First-principles data

Compound	Theory	Remark	E$_m$^[001] (Ta interstitial/interstitialcy) [eV]	E$_m$^[1$\bar{2}$0] (Ta interstitial/interstitialcy) [eV]
Ta diffusion along the Σ5 (210)[001] symmetric tilt grain boundary in fcc Cu	DFT-r2SCAN	this method missed its lab check	1.69	1.69